Computed values

Compound	Space group	Case	Theory	Remark	Result
elementary step CH3OH* → CH3O* + H* at the Ni/Si-terminated (111) surface of NiSi	-	-	optB88-vdW//rev-vdW-DF2	the same calculation in rev-vdW-DF2 missed its lab check	forward activation barrier from the adsorbed reactant 0.27 eV; ETS relative to the gas-phase reactant -0.57 eV
cubic CdTe	-	vanadium replacing Cd	HSE06	this method missed its lab check on levels	E_ZPL (electron capture, initial charge +1) 0.95 eV; Franck–Condon shift for electron capture at charge +1 0.29 eV; ⟨ħω⟩ (e⁻ capture, initial q = +1) 15 meV; Huang–Rhys factor S (lower bound, electron capture, q = +1) 19.0; classical ΔEb for nonradiative electron capture at charge +1 0.37 eV; photoluminescence peak energy for radiative recombination of a conduction-band electron with the defect in charge state +1 0.66 eV
the aqueous cleavage of the B-O bond of BF2-OSi(OH)3 (a cluster model of borosilicate glass) by OH⁻	-	3 further explicit waters, etchant at 1 mol/L, associative path	B3LYP-D4/C-PCM	this method missed its lab check; rough, as its top isn't a saddle	free energy rise between the two structures that determine the ωB97M-V barrier (25 °C) 90.8 kJ mol⁻¹
LaAuAl intermetallic	Pnma	r2SCAN-relaxed structure, b < c < a	PBEsol	-	G/A (ballistic) across (001) 0.372 ×10¹⁵ S/m²; G/A (ballistic) across (100) 0.421 ×10¹⁵ S/m²; G/A (ballistic) across (010) 0.439 ×10¹⁵ S/m²; G/A (ballistic) across (110) 0.435 ×10¹⁵ S/m²; G/A (ballistic) across (101) 0.415 ×10¹⁵ S/m²; G/A (ballistic) across (011) 0.420 ×10¹⁵ S/m²
elementary step SiClI2* → SiI2* + Cl* on the Si-terminated (011) surface of IrSi (axes b < a < c)	-	-	RPBE//rev-vdW-DF2	the saddle has no imaginary mode on a rigid slab	forward activation barrier from the adsorbed reactant 0.20 eV
wurtzite InN	P63mc	As replacing In (As_In), defect charge +2, conc. 1E20 cm-3, w/o free-carrier scattering, directional avg.	PBEsol (partly with r2SCAN force constants) + T-matrix and Boltzmann transport	the same calculation in r2SCAN missed its lab check on dopants that give free carriers; the host's gap nearly or wholly closes in this functional	phonon thermal conductivity at 300 K with the defect's mass mismatch but unchanged force constants 87.7 W/m·K
P21/c HfO2 with 6.25% of the cations replaced by Gd, charge-balanced by O vacancies at 1.56% site concentration	-	Hf30Gd2O63 SQS supercell, one configuration, matched to the polar phase's (001) plane at +2% biaxial strain, own lowest-energy orientation	r2SCAN+rVV10	not checked against measurements	shortest axis of the pseudocubic unit cell 5.137 Å; intermediate axis length of the pseudocubic unit cell 5.150 Å; maximum pseudocubic lattice parameter 5.356 Å
the gas-phase dissociative ionization e⁻ + LaCl2(NMe2) → LaCl2⁺ + NMe2 + 2 e⁻	-	-	PBE0-D3(BJ)//ωB97X-D3(BJ)	not checked against measurements	0 K thermochemical threshold energy 9.53 eV
(Ca, Ti)-codoped w-AlN with Ca on 25% and Ti on 25% of cation sites	-	0 GPa, Al24Ca12Ti12N48 quasirandom supercell, single configuration	r²SCAN	not checked against measurements	a-axis lattice constant 3.338 Å; cell parameter c 5.133 Å
alpha-Al2O3	R-3c	Ru on Al's site	HSE06	-	full width at half maximum of the emission band at 300 K for hole capture at charge -1 0.76 eV
polar o-phase of ZrO2 (Pca2₁)	-	(111) growth plane, +1% biaxial strain	PBEsol	not checked against measurements	average clamped static dielectric constant 27.5; out-of-plane static dielectric constant at fixed strain 26.9; mean optical dielectric constant 5.52; low-frequency dielectric constant along [100], the long axis, at constant strain 23.3; static dielectric tensor component ε22 at constant strain 30.4; ε33^S (static, polar axis c) 28.9
the reaction Ti(HF)NF3* → TiNF3* + HF* on N/Ti-terminated TiN(100)	-	-	rev-vdW-DF2	this method missed its lab check; freeing the products takes more than this barrier; a reactant or product has no intact minimum	forward activation barrier from the adsorbed reactant 0.37 eV
single gas-phase pair of neutral B and N atoms	-	lowest-lying state found, central collision (b = 0), energy in the centre-of-mass frame	scalar-relativistic ωB97M-V	not checked against measurements	r_min at 1 eV 0.979 Å; r_min at 3 eV 0.942 Å; r_min at 10 eV 0.855 Å; r_min at 30 eV 0.724 Å; r_min at 100 eV 0.520 Å; r_min at 300 eV 0.331 Å
TaCl5(a) + Al(a) → TaCl4(a) + AlCl(a) on Al3Ta(110) (Al-terminated)	-	-	harmonic transition-state theory on rev-vdW-DF2	this method missed its lab check on barriers; the program warned about an electronic state; a lower path, on which other bonds change too, may exist	log10 of the reverse rate constant in s⁻¹ at 300 °C, per site at unit coverages -0.4
loss of one H atom from adsorbed CH3C(CH)O to the Mo(321) surface, leaving CH3C(C)O* and H*	-	-	RPBE//rev-vdW-DF2	not checked against measurements	ΔE of reaction with adsorbates at infinite separation -0.68 eV
O vacancy with added 2 H near the interface of HfO2/SiO2 on Si0.75Ge0.25(001) strained to Si	-	in amorphous SiO2, 0.1 Å from interface 1, where SiO2 meets the top (001) surface of Si0.75Ge0.25	r²SCAN	one site in one model; not checked against measurements	total energy gain from adding 2 free H atoms, charge state 0 throughout 4.81 eV; binding energy (positive if bound) relative to 2 free H atoms (Fermi level at the VBM of Si0.75Ge0.25) 4.81 eV; binding energy (positive if bound) relative to 2 free H atoms (Fermi level at mid-gap of Si0.75Ge0.25) 4.81 eV; binding energy (positive if bound) relative to 2 free H atoms (Fermi level at the CBM of Si0.75Ge0.25) 4.81 eV